Calculated properties

Cd3ZnS4 (space group Cm) by PBEsol => theoretical E_gap 1.19 eV